r2SCAN+rVV10 run on NbPdPt (I4mm) finished: formation energy from the elements = -0.60 eV atom⁻¹
DFT-r2SCAN run on MoP2 (C2/m, No. 12), P = 12 GPa finished: lowest zone-center optical phonon frequency (negative if imaginary) = 195.1 cm-1
DFT-r2SCAN run on Sc2HfRu3Si3 (Amm2, No. 38) finished: electron-phonon coupling constant λ = 0.435, conduction-electron mean free path at 300 K = 4.017 nm
WC run on NaAu (Cmcm) finished: N(E) within ~0.2 eV of E_F = 0.247 states/eV per atom, average Fermi velocity = 10.76 10⁵ m/s
r2SCAN+D3(BJ) run on HfZrS3Se (Pm, No. 6), under uniaxial strain of -2% in the [001] direction (remark: without LO-TO splitting) finished: highest Γ-point phonon frequency = 324 cm-1
PET-OMAD-S (machine-learned potential) run on wurtzite-derived Mg2SbN3 (Cmc21) finished: bulk modulus B = 119 GPa
DFT-PBEsol run on TiCu2Al (Fm-3m, No. 225), (001) biaxial strain, ε = +0.8% finished: lowest zone-center optical phonon frequency (negative if imaginary) = 141.0 cm-1
rigid-ion Morse (force field) run on Mg3ZnGe2O8 (P-3m1, No. 164) (remark: without LO-TO splitting) finished: highest Γ-point phonon frequency = 880 cm-1